Computed values

compound & space group & system & measured & method & remark & result \\
\hline
tetragonal dimanganese antimonide & - & - & ordered moment 2.13 μB (Cu2Sb type, for Mn, M(I) site) & PW91 & not the ground state & near-Fermi-level density of states (DOS, window half-width ≈ 0.2 eV) 0.932 states/eV per atom; spin polarization ratio near the Fermi energy -43.84 %; max. atomic spin moment ms 3.241 Bohr magnetons \\
monoclinic La2ScAlO6 & C2/m, #12 & (100) plane strained biaxially by +1.5% & - & GGA-PBEsol & - & electron band mass 0.88 m_0 \\